First-principles data

According to HSE06, rhombohedral Cd₃Zn₂Se₃Te₂ (No. 160) has a calculated electronic band gap of 1.0 eV.
At the HSE06 level, rhombohedral In₃Al₂As₅ (indium aluminum arsenide) (No. 166) shows a calculated electronic band gap of 0.0 eV.
According to GW (G0W0@HSE06), Ag2O3 (Fdd2) (+2% biaxial strain in the (100) plane, other dimensions held) has a calculated electronic band gap of 1.8 eV.
At the DD-r2SCANH level, monoclinic C₆H₄BBrO₂ (No. 15) ((001)-plane biaxial strain: -2.25%) shows a calculated electronic band gap of 6.4 eV.
According to HISS, C2H7N3O2 (P-1) (at 3 GPa) has a calculated electronic band gap of 5.5 eV.
According to AM05, triclinic B₅P₂AsSb₂ (No. 1) (P1 atomic arrangement with 67% mixed pairs) has a calculated electronic band gap of 0.9 eV.
At the LDA level, monoclinic SbSe₂ (No. 12) shows a calculated electronic band gap of 0.6 eV.
At the TM level, Eu2SiN2O2 (P-3m1) (at 2 GPa) shows a calculated electronic band gap of 0.0 eV.